{"compound": "Al(NMe2)3 adsorbed on fluorinated monoclinic HfO2(-111), with 18.3 F per nm²", "system": "molecular adsorbate, areal density 0.76 nm⁻²", "method": "rev-vdW-DF2//r²SCAN+rVV10", "remark": "not checked against measurements; counts from the monomer, though the vapour can be largely dimers; the surface is metastable, as it has a lower form; a bond of the surface opens", "E_slab+ads − E_slab − E_ads,free [eV]": -1.51}